{"formula": "Cl3Li6P", "sg": "P3m1", "xc": "DFT (LDA)", "absorption length at 30.4 nm (TDDFT) [nm]": 642.3, "absorption length at 58.4 nm (TDDFT) [nm]": 22.1, "R(30.4 nm) from TDDFT [%]": 0.10, "R(58.4 nm) from TDDFT [%]": 3.4, "absorption length ratio L_abs(30.4 nm)/L_abs(58.4 nm)": 29.1}
{"formula": "scandium iridium boride ScIr3B", "sg": "Pm-3m", "xc": "DFT-r2SCAN", "absorption length at 30.4 nm (TDDFT) [nm]": 10.8, "absorption length at 58.4 nm (TDDFT) [nm]": 5.5, "R(30.4 nm) from TDDFT [%]": 2.69, "R(58.4 nm) from TDDFT [%]": 23.9}
{"formula": "Fe-Ir compound FeIr", "sg": "Pm-3m", "xc": "DFT-r2SCAN", "absorption length at 30.4 nm (TDDFT) [nm]": 14.2, "absorption length at 58.4 nm (TDDFT) [nm]": 5.5, "R(30.4 nm) from TDDFT [%]": 1.81, "R(58.4 nm) from TDDFT [%]": 18.8}
{"formula": "magnesium beryllium chloride MgBeCl4", "sg": "I-4", "xc": "DFT (LDA)", "absorption length at 30.4 nm (TDDFT) [nm]": 386.4, "absorption length at 58.4 nm (TDDFT) [nm]": 12.7, "R(30.4 nm) from TDDFT [%]": 0.25, "R(58.4 nm) from TDDFT [%]": 7.6, "absorption length ratio L_abs(30.4 nm)/L_abs(58.4 nm)": 30.4}
{"formula": "hafnium nitride HfN2", "sg": "I4/mcm", "xc": "DFT (LDA)", "absorption length at 30.4 nm (TDDFT) [nm]": 5.0, "absorption length at 58.4 nm (TDDFT) [nm]": 5.9, "R(30.4 nm) from TDDFT [%]": 5.85, "R(58.4 nm) from TDDFT [%]": 17.0}
{"formula": "MgHSCl", "sg": "Pmn21", "xc": "DFT (LDA)", "absorption length at 30.4 nm (TDDFT) [nm]": 370.4, "absorption length at 58.4 nm (TDDFT) [nm]": 16.8, "R(30.4 nm) from TDDFT [%]": 0.20, "R(58.4 nm) from TDDFT [%]": 8.1, "absorption length ratio L_abs(30.4 nm)/L_abs(58.4 nm)": 22.1}
{"formula": "rhenium ruthenium aluminum silicide Re8RuAl2Si3", "sg": "P4mm", "xc": "DFT-r2SCAN", "absorption length at 30.4 nm (TDDFT) [nm]": 37.4, "R(58.4 nm) from TDDFT [%]": 37.6}
{"formula": "Hf3N4", "sg": "C2/m", "xc": "DFT (LDA)", "absorption length at 30.4 nm (TDDFT) [nm]": 8.8, "absorption length at 58.4 nm (TDDFT) [nm]": 9.6, "R(30.4 nm) from TDDFT [%]": 1.85, "R(58.4 nm) from TDDFT [%]": 11.1}
{"formula": "technetium iridium silicide Tc6IrSi", "sg": "P-6m2", "xc": "DFT (LDA)", "absorption length at 30.4 nm (TDDFT) [nm]": 11.6, "absorption length at 58.4 nm (TDDFT) [nm]": 4.6, "R(30.4 nm) from TDDFT [%]": 1.08, "R(58.4 nm) from TDDFT [%]": 35.1}
{"formula": "lithium beryllium chloride Li2BeCl4", "sg": "I-42m", "xc": "DFT (LDA)", "absorption length at 30.4 nm (TDDFT) [nm]": 406.2, "absorption length at 58.4 nm (TDDFT) [nm]": 14.0, "R(30.4 nm) from TDDFT [%]": 0.22, "R(58.4 nm) from TDDFT [%]": 6.6, "absorption length ratio L_abs(30.4 nm)/L_abs(58.4 nm)": 28.9}
{"formula": "cesium lithium aluminum bromide Cs2LiAlBr6", "sg": "Fm-3m", "xc": "DFT (LDA)", "absorption length at 30.4 nm (TDDFT) [nm]": 106.1, "absorption length at 58.4 nm (TDDFT) [nm]": 14.1, "R(30.4 nm) from TDDFT [%]": 0.44, "R(58.4 nm) from TDDFT [%]": 9.8, "absorption length ratio L_abs(30.4 nm)/L_abs(58.4 nm)": 7.5}
{"formula": "cubic Laves phase Ir2Np", "xc": "DFT (LDA)", "absorption length at 30.4 nm (TDDFT) [nm]": 15.0, "absorption length at 58.4 nm (TDDFT) [nm]": 4.9, "R(30.4 nm) from TDDFT [%]": 2.61, "R(58.4 nm) from TDDFT [%]": 19.3}